intermetallic TiV5ZnGa [Cmmm] (double counting: fixed, bands: pbesol, kelvin: 600) was studied in PBEsol+DMFT at 600 K with a fixed double counting, paramagnetic, where its paramagnet's gap by DMFT equals 0.0 eV, its mass enhancement by DMFT equals 1.51, its electronic heat capacity coefficient γ by DMFT, per formula unit equals 51.0 mJ/(mol K²), its paramagnet's largest lasting local moment along one axis by DMFT equals 0.59 μB and its largest instantaneous local moment along one axis by DMFT equals 2.00 μB.